{"compound": "Cu2ZnICl3", "space_group": "Cm", "method": "PET-OMat-S+D3(BJ) (machine-learned potential)", "mixing enthalpy with respect to P-42m Cu2ZnI4 and P-42m Cu2ZnCl4 [meV per atom]": 8.729}